Computed values

PBEsol on HSE06 geometries predicts that C on N's site next to C on N's site in wurtzite AlN (P63mc) (charge +1, spin 1/2, about Cs symmetry) (remark: this charge is never the stable one) has a combined contribution of all aluminum atoms to the net spin magnetisation of 0.23 electrons, a combined contribution of all carbon atoms to the net spin magnetisation of 0.60 electrons and a combined contribution of all nitrogen atoms to the net spin magnetisation of 0.17 electrons.